Simulation summary

Formula & Symmetry & Case & Method & Result & lab value \\
\hline
Cr$_2$Co & Fd$\bar{3}$m & - & DFT-PBEsol & V/N 11 Å^3/atom & - \\
InNbS$_4$ & P2/c & - & MACE-MPA-0+D3(BJ) (machine-learned potential) & E$_{form}$ -0.7 eV per atom & - \\
MgCdHg2Se4 & Pm & - & r2SCAN+D3(BJ)-ATM & computed E$_g$^dir 0.673 eV & - \\
Cu$_3$Au$_2$Sn & C2/m & -3% biaxial strain in the (010) plane & PET-OMAD-S (machine-learned potential) & V/N 15 Å^3/atom & - \\
VSSe & P3m1 & - & r2SCAN+rVV10 & magnetic moment 0.3 μ_B/atom & - \\
MgSnHg$_2$S$_4$ & Cm & - & DFT-r2SCAN & wavenumber of the lowest-lying optical phonon at the Brillouin zone centre (negative if imaginary) 24.63 cm⁻¹ & - \\
Ta$_2$W$_2$Nb & C2/m & - & PET-MAD-S 1.6 (machine-learned potential) & wavenumber of the lowest-lying optical phonon at the Brillouin zone centre (negative if imaginary) 95.53 cm⁻¹ & - \\
SnO & Pmn2$_1$ & - & DD-RSH-CAM & computed E$_g$^dir 3.038 eV & SnO (P4/nmm): smallest direct gap = 2.27 eV \\